Simulation summary

MgZn$_{4}$SSe$_{4}$ [I-4m2], -2% uniaxial strain parallel to [001]; SevenNet-l3i5 (machine-learned potential); ΔE vs. the undeformed cell: 1.122 meV per atom; σ$_{uniaxial}$ (tensile > 0): -0.740 GPa
Li2TlCl3 [Immm]; optB86b-vdW; effective mass of electrons: 0.57 m_0
NbW$_{3}$O$_{8}$ [R3m]; r2SCAN+D3(BJ); formation energy from the elements: -2.16 eV atom⁻¹
GeSi2 [Imma], +0.5% uniaxial strain along [010]; DFT-PBEsol; atomic volume: 20.9 Å³ per atom